Simulation summary

At the WC level, TiNbRh6In4 in No. 139 (remark: doubtful: it includes the strain energy of another functional's geometry) shows an alloy formation enthalpy from the P4/mmm parent compounds TiRh3In2 and NbRh3In2 of 23.18 meV/atom.